DFT results

[r2SCAN meta-GGA] GaAl3P4 (#215): temperature derivative of the valence band maximum energy at room temperature without thermal expansion = 0.18 meV/K, VBM ZPR (fixed lattice) = 51 meV, electron–phonon renormalisation of the valence band maximum at room temperature with fixed lattice parameters = 85 meV
[r2SCAN meta-GGA] BeAs2 (#15): CBM shift per unit temperature at room temperature excluding lattice expansion = -0.10 meV/K, fixed-lattice zero-point renormalisation of the conduction band edge = -26 meV, fixed-lattice ΔE_CBM(300 K) = -45 meV
[r2SCAN meta-GGA] In7AlSb8 (#216): CBM shift per unit temperature at room temperature excluding lattice expansion = -0.04 meV/K, fixed-lattice zero-point renormalisation of the conduction band edge = -5 meV, fixed-lattice ΔE_CBM(300 K) = -15 meV
[r2SCAN meta-GGA] Ba5SrO6 (#12): temperature derivative of the valence band maximum energy at room temperature without thermal expansion = 0.27 meV/K, VBM ZPR (fixed lattice) = 209 meV, electron–phonon renormalisation of the valence band maximum at room temperature with fixed lattice parameters = 248 meV